Simulation summary

When the gas-phase protolysis Co(Me-amd)2 + HI → Co(Me-amd)I + HMe-amd (HMe-amd: N,N'-dimethylacetamidine, Me-amd: N,N'-dimethylacetamidinate) is calculated with ωB97X-D3(BJ), the ΔS of reaction at 1 bar and 298 K is 43.5 J/(mol K) and the zero-point energy correction to the reaction enthalpy is 17.7 kJ/mol.
We ran ωB97X-D3(BJ) on the gas-phase ligand exchange Co(Me-amd)2 + BH3 → CoH(Me-amd) + BH2N(C(CH3)(NCH3))(CH3) (Me-amd: N,N'-dimethylacetamidinate) and found that its ΔS of reaction at 1 bar and 298 K is 47.5 J/(mol K) and its zero-point energy correction to the reaction enthalpy is 4.2 kJ/mol.